First-principles data

Q: What does r2SCAN meta-GGA give for TiCu4Cd (space group F-43m)?
A: The heat of formation is -0.06 eV/atom.